Calculated properties

polar Pca2₁ ZrO₂ with cation-site fractions of 6.25% Sc and 6.25% Nb, zero stress, single Zr₂₈Sc₂Nb₂O₆₄ SQS, lowest-energy unconstrained switching path found, 32 f.u. reversed; DFT (PBEsol) (remark: not checked against measurements; its saddle is one of uniform reversal); switching barrier 38.8 meV per formula unit
non-crystalline InGaZnO₄ carrying 6.9 OH per nm² of surface, adsorbed product of the step O-H* + O-AlMe2* → (O)2AlMe* + CH4 (earlier: AlMe3 monomer binds at O-H and loses Me as CH4), surface coverage 0.86 nm⁻²; r2SCAN on r2SCAN+rVV10 geometries (remark: one small patch, and a learned potential made the glass; the surface is metastable, as it has a lower form; the product may have lower forms); shift of the vacuum level by the adsorbate (relative to the adsorbate-free surface) 0.57 eV
substitutional Si_Hf defect at the (100) 180° domain wall of Pca2_1 HfO₂, tetragonal motif maintained across the boundary, polar layers not offset, defect with charge 0 at (0.5, 0, 0.5) in the paraelectric parent cell, 51 Å² of boundary per defect, boundary motion via O ions shifting inside their own cation tetrahedra; HSE06 on r2SCAN+rVV10 geometries (remark: not checked against measurements; depends on the cell's width); barrier for the same area of wall without the defect 0.337 eV
CHF3 adsorbed on a free monolayer of MoS2, with one top S in 16 missing, coverage 0.72 per nm², intact; HSE06-D3//r2SCAN+rVV10 (remark: not checked against measurements); adsorption energy (negative if bound) -0.23 eV
the gas-phase ion-pair formation e⁻ + CH2tBu → tBu⁺ + CH2⁻ + e⁻, parent molecule: neopentyl radical; PBE0-D3(BJ)//ωB97X-D3(BJ) (remark: not checked against measurements); thermochemical threshold energy at 0 K 10.11 eV
the gas-phase dissociative ionization e⁻ + VI3 → VI2 + I⁺ + 2 e⁻; PBE0-D3(BJ)//ωB97X-D3(BJ) (remark: not checked against measurements; includes a large, rough spin-orbit shift); thermochemical threshold energy at 0 K 12.47 eV
bare Cu(111) surface, F atom (in F3S, which has no bond to the surface; bonded to S; one of 3 alike) of reacted SF6 (split into F3S (with no bond to the surface) and 3 × F (on Cu)), surface coverage 1.14 nm⁻²; PBEsol ΔSCF on r2SCAN+rVV10 geometries (remark: not checked against measurements; other products may be lower; a charge-transfer final state, so the main line may lie higher); core-level F 1s binding-energy shift (relative to F bonded to S in gaseous SF6, after adding the adsorbate-free surface's work function) -2.55 eV
O-deficient, Mg-doped monoclinic Hf₀.₅Zr₀.₅O₂ (P21/c), 3.12% of cation sites holding Mg and 1.56% of O sites empty for charge neutrality, epitaxially strained to the (001) plane of the polar phase at +3% biaxial strain, in its own lowest-energy orientation, single Zr₁₆Hf₁₅MgO₆₃ SQS; r2SCAN+rVV10 (remark: not checked against measurements); shortest edge of the pseudocubic cell 5.096 Å; middle edge of the pseudocubic cell 5.189 Å; longest edge of the pseudocubic cell 5.399 Å
reaction 2 MoOCl3(g) + 2/3 B2H6(g) → Mo(s) + MoO2Cl2(g) + 4/3 BCl3(g) + 2 H2(g); optB88-vdW//rev-vdW-DF2 (remark: this method missed its lab check, putting depositions too far uphill); electronic reaction energy -1.28 eV; reaction free energy with each gas at 1 bar (200 °C) -2.06 eV; reaction free energy with each gas at 1 bar (300 °C) -2.17 eV; reaction free energy with each gas at 1 bar (400 °C) -2.29 eV
reaction Al(dmap)I* → Al(dmap)* + I* on Al-terminated θ-CuAl2(001), dmap: 1-dimethylamino-2-propoxide; optB88-vdW//rev-vdW-DF2 (remark: the same calculation in rev-vdW-DF2 missed its lab check; the top lies below the separated reactants or products); activation barrier from the adsorbed reactant 0.33 eV
amorphous mixed oxide of indium, gallium and zinc in the atomic proportions 10:1:1, In atom (bonded to 5 O; 3.62 Å from the defect) at an O vacancy holding one H (charge -1; as H on metal; the missing O was bonded to 2 In and 1 Ga; nearest metals Ga at 2.0 Å, In at 2.7 Å, In at 3.0 Å, In at 3.1 Å and In at 3.4 Å); LAK on r2SCAN geometries (remark: such values missed their lab check, which had only other elements; a learned potential made the glass; it may ionize in a larger cell; metals trap two of the electrons, and in HSE06 such forms are almost never as stable as charge +1; includes a lasting rearrangement of the glass); quadrupole coupling C_Q of ¹¹⁵In 156 MHz
non-crystalline HfO₂ with 6.7 surface OH groups per square nanometer, reaction O-H* + Hf(NMe2)4 → O-Hf(NMe2)3* + HNMe2 (Hf(NMe2)4 = tetrakis(dimethylamido)hafnium) at a full inhibitor layer of 1,2,4-triazole (bound by triazole + OH* → C2H2N3* + H2O; 4.2 per nm²), 1.19 nm² supercell, gas pressure 10 Pa; transition-state theory on r2SCAN+rVV10 (remark: not checked against measurements; one patch of a glass that a learned potential made; with estimated vibrations); log10 of the prefactor of the reaction from the adsorbed state in s⁻¹ (250 °C) 12.9; log10 of the rate constant of the reaction from the adsorbed state in s⁻¹ (250 °C) 0.1
the transition state of the gas-phase silylation AlH(CH3)2 + Si2H6 → Al(SiH3)(CH3)2 + SiH4, singlet path; ωB97X-D3(BJ); magnitude of the imaginary frequency 282 cm-1; Al-Si distance (additional bond between the two reactants) 2.62 Å; Al-Si Mayer bond order (additional bond between the two reactants) 0.36; total Hirshfeld charge on the first reactant's atoms -0.01 e
RhYGe (Pnma, No. 62), r2SCAN-relaxed structure, b < a < c; DFT (PBEsol); ballistic conductance per area (across the (111) plane) 0.368 ×10¹⁵ S/m²
F on O's site in amorphous In-Zn oxide (In:Zn = 1:3), at an O site originally bonded to Zn at 1.93 Å, Zn at 2.02 Å, Zn at 2.03 Å, In at 2.11 Å, Fermi level at the conduction band minimum, against ½F2 and ½O2; r2SCAN meta-GGA (remark: a learned potential made the glass; not checked against measurements; one site in one model); formation energy (charge +1) -0.95 eV
Al vacancy on the Al termination of C2/m-phase Al₈Mo₃(001), ideally cut slab, termination of lowest surface energy, bulk cell with β = 101°; RPBE (remark: not checked against measurements; uses lower magnetic states in which it wasn't relaxed); effective formation energy (against the bulk, stoichiometric crystal at 300 °C) 0.32 eV
intermediate 2 of the aqueous Si(NH₂)(OH)₂-N(SiH₃)₂ + HF₂⁻ reaction (silicon nitride cluster model, Si–N cleavage), 3 further explicit waters, etchant at 1 mol/L, associative path; at this point: adduct; B3LYP-D4/C-PCM; Si-N distance (bond to the leaving group) 1.835 Å
4-layer stack of InSe in AbbA BccB CaaC BccB stacking, stacking sequence read from the bottom up, capital letters denote anions; rev-vdW-DF2 (remark: not checked against measurements); valence band maximum relative to the vacuum above -5.627 eV; conduction band minimum relative to the vacuum above -5.037 eV
the gas-phase ion-pair formation e⁻ + GaMe2(OSiH3) → GaMe2⁺ + SiH3O⁻ + e⁻; r2SCAN-D4//ωB97X-D3(BJ) (remark: not checked against measurements); thermochemical threshold energy at 0 K 7.63 eV
a-GaZnO (Ga:Zn = 1:5), Zn atom (neighbours O at 1.99, 2.01, 2.02 and 2.02 Å; H at 1.83 Å; nearest metal Ga at 2.94 Å; 1.83 Å from the defect) at interstitial H (charge 0; as H on metal; nearest metals Zn at 1.7 Å, Zn at 1.8 Å, Zn at 3.0 Å, Zn at 3.1 Å and Zn at 3.3 Å); r2SCAN meta-GGA (remark: a learned potential made the glass; the isotropic part lacks core polarization; this form is never the stable one in HSE06); isotropic ⁶⁷Zn hyperfine coupling -38.6 MHz; principal ⁶⁷Zn hyperfine value (smallest in size) -27.2 MHz; principal ⁶⁷Zn hyperfine value (middle in size) -37.2 MHz; principal ⁶⁷Zn hyperfine value (largest in size) -51.3 MHz
GaN (F-43m, No. 216), N-site Sn at the (111) ISF, charge state -1; PBEsol on r2SCAN geometries (remark: not checked against measurements); segregation energy (on the site nearest the fault plane, negative if bound, from the side of the polar fault on which the guest's energy is lower) 0.197 eV; segregation energy (on the lowest site near the fault, negative if bound, from the side of the polar fault on which the guest's energy is lower) 0.088 eV
gaseous GeCl4(NH3), name: amminetetrachlorogermanium; ωB97X-D3(BJ); zero-point energy 1.238 eV
amorphous HfO2 between TiN(001) electrodes with 5.2 more O per nm², O atom (bonded to 3 Hf at 2.04 to 2.18 Å; 2.5 Å from the defect's centre; 4.4 Å into the amorphous HfO2 from the electrode's outer plane) at interstitial O (4.3 Å into the amorphous HfO2 from the electrode's outer plane) in a stack; LAK ΔSCF on r2SCAN geometries (remark: atoms' shifts narrowly missed their lab check; one small model of the interface; the stack has a lower, rebuilt form; includes a wider rearrangement of the stack; atoms move off their sites; the shift's zero is unsure by a few tenths of an eV); core-level O 1s binding-energy shift (relative to the mean line 3 to 5.5 Å from the metal in the amorphous HfO2 without the defect) -0.35 eV
single Bi atom on freestanding pristine monolayer 1T-HfSe₂, relaxed adsorbed position, 48 atoms per periodic cell of the sheet; HSE06+rVV10 on r2SCAN+rVV10 geometries (remark: the spin state depends on the k-mesh); highest filled level relative to the vacuum (on the atom's side) -4.60 eV; lowest empty level relative to the vacuum (on the atom's side) -4.29 eV